PBE0-D3(BJ) predicts that gaseous Cr(Me-amd)3 (Me-amd: N,N'-dimethylacetamidinato) has a shortest Cr-N bond in the coordination sphere of the central atom of 2.035 Å, a d<sub>max</sub>(Cr-N), center to ligand of 2.038 Å, a partial charge on the central Cr from IAO population analysis of 1.35 e and a net Bader charge on the Cr center of 1.78 e.